Calculated properties

Task: estimate the DFT-LDA result for the Cr$_{2}$AlC (11$\bar{2}$0) surface [R$\bar{3}$m, no. 166] (slab thickness = 8.4 Å).
Answer: magnetic moment 0.65 μB/atom

Task: estimate the r2SCAN+SOC result for the SrY$_{4}$In$_{5}$ (110) surface [P4/mmm, no. 123] (slab thickness = 10.6 Å).
Answer: D(E) averaged from about 0.2 eV below to about 0.2 eV above E$_{F}$ 0.631 states/eV per atom